Simulation summary

Formula; Space group; System; Method; Remark; Result
reaction MoO2(acac)2* → MoO2(CH3C(O)CHC(CH2)O)(acac)* + H* on Mo(321) precovered with 7.8 H per nm²; -; 1.67 nm² cell, acac: acetylacetonate; harmonic transition-state theory on RPBE//rev-vdW-DF2; "the barrier may be far too high, as the path may not begin at the reactant's lowest pose; may be too fast, as any rise to the separated fragments isn't counted; further bonds break past the saddle"; "200 °C forward rate constant, log10(k/s⁻¹) 4.4; 300 °C forward rate constant, log10(k/s⁻¹) 5.9; 400 °C forward rate constant, log10(k/s⁻¹) 7.0; log10 of the reactive sticking coefficient at 300 °C, neglecting site blocking by the layer 0.0"
the reaction SiF2CH3* → SiFCH3* + F* on Mo/Si-terminated tetragonal MoSi2(110); -; -; RPBE//rev-vdW-DF2; not checked against measurements; reaction energy E_rxn, non-interacting separate adsorbates 0.60 eV
diffusion of the interstitial N along the Σ5 (310)[001] symmetric tilt grain boundary in θ-CuAl2; -; -; r²SCAN; not checked against measurements; segregation energy referenced to the identical defect in bulk CuAl₂ (negative values favor segregation) -0.16 eV
beta-Ga2O3; C2/m; S on O's site next to Zn on Ga's site, charge -1, on the O site with 3 Ga at 1.84 to 1.94 Å and the Ga site with 4 O at 1.84 to 1.87 Å, atom: Ga with 5 O at 1.94 to 2.13 Å and 1 S at 2.25 Å, 2.3 Å from the defect; r2SCAN ΔSCF; such values missed their lab check, which had only other elements; "gallium 2p core-electron binding energy minus its value at the same site in the defect-free lattice -0.38 eV; Ga 2p binding energy minus its site-averaged value in the defect-free lattice -0.43 eV; initial-state Ga 2p binding-energy shift with respect to the corresponding site in the pristine crystal -0.15 eV; core-hole screening component of the gallium 2p XPS chemical shift vs. the same crystallographic site in the defect-free crystal -0.23 eV"
the gas-phase ligand exchange CoCl2 + Al(N(CH3)2)3 → Co(N(CH3)2)Cl + Al(N(CH3)2)2Cl; -; -; transition-state theory with Eckart tunneling on PBE0-D3(BJ)//ωB97X-D3(BJ); "not checked against measurements; in ωB97M-V at 300 °C it's limited by collisions, so only an upper bound; part of the path wasn't followed, so the barrier may be higher; overstated, as the saddle lies below the reactants; the pair may be trapped as a complex"; "log10 k_HPL at 100 °C (k in cm³/molecule/s) -9.6; log10 k_HPL at 200 °C (k in cm³/molecule/s) -9.5; log10 k_HPL at 300 °C (k in cm³/molecule/s) -9.5; log10 k_HPL at 400 °C (k in cm³/molecule/s) -9.5"
N vacancy near the interface of Si₃N₄ on the polar faces of Al₀.₂₅Ga₀.₇₅N; -; 5.3 Å into the amorphous Si3N4 from interface 2, the N face, (000-1), of Al0.25Ga0.75N against Si3N4, total charge +2, reaction: H in the N vacancy → the vacancy + H on a nearby anion; HISS + transition-state theory with a kT/h prefactor; "one path at one site in one model; a route with other bond changes is lower; the products have a lower arrangement; not checked against measurements"; "log10 kr (s⁻¹, ZPE-corrected, T = 125 °C) -3.5; log10 kr (s⁻¹, ZPE-corrected, T = 400 °C) 3.4"
ZnSe; F-43m; Na on Zn's site at the perfect screw dislocation, Burgers vector 1/2⟨110⟩, line along ⟨110⟩, lowest core structure found, one defect per 16.0 Å of line; HSE06 on r2SCAN geometries; not checked against measurements; "ground-state charge of the core-segregated defect with EF at the middle of the band gap -1 e; most stable charge state in the bulk with the Fermi level at mid-gap -1 e; ε(+1/-1) − E_VBM,bulk at the core 0.72 eV"
O diffusion along the coincidence interface of Cu(001) with TiN(001); -; matched at 13:9 surface cells, rotated by 33.7°, TiN strained by 1.5% and 1.5%; r²SCAN; "this method missed its lab check; an idealized interface"; "O_i migration barrier, [110] direction 1.11 eV; O_i migration barrier, [1̄10] direction 1.11 eV"